[DD-PBE0 on HSE06 geometries] C (Fd-3m), N on C's site next to interstitial H, charge +1, spin 1/2, about C3v symmetry, nucleus: C with 4 C at 1.52 to 1.55 Å, 2.27 Å from the atom with the most spin, mean of 3 alike: carbon-13 contact hyperfine coupling = 25.2 MHz, anisotropic ¹³C HFC A_aniso (A∥ = A_iso + 2A_aniso) = 4.52 MHz, atomic spin population (Voronoi partitioning) = 0.034 electrons
[DD-PBE0 on HSE06 geometries] 4H-SiC, substitutional Ni on the Si site, 4H polytype, charge 0, spin 1, on the hexagonal site of Si, about Cs symmetry, nucleus: C with 3 Si at 1.86 Å and 1 Ni at 1.97 Å, 1.97 Å from the atom with the most spin: carbon-13 contact hyperfine coupling = 30.1 MHz, anisotropic ¹³C HFC A_aniso (A∥ = A_iso + 2A_aniso) = 10.3 MHz, atomic spin population (Voronoi partitioning) = 0.232 electrons